{"formula": "InTiHfN", "sg": "P3̄m1", "xc": "PBEsol", "volume [Å³ per atom]": 15}
{"formula": "Cu₄La₃P₄O₂", "sg": "I4/mmm", "xc": "PBEsol", "volume [Å³ per atom]": 16}
{"formula": "PbZn₂Pt₆Sb₃", "sg": "Pm", "xc": "SevenNet-l3i5 (machine-learned potential)", "volume [Å³ per atom]": 20}
{"formula": "Fe10CoNi", "sg": "P-1", "xc": "PBEsol", "remark": "doubtful: it relaxed to a cell whose proportions differ from the given one's by over 8%", "volume [Å³ per atom]": 11}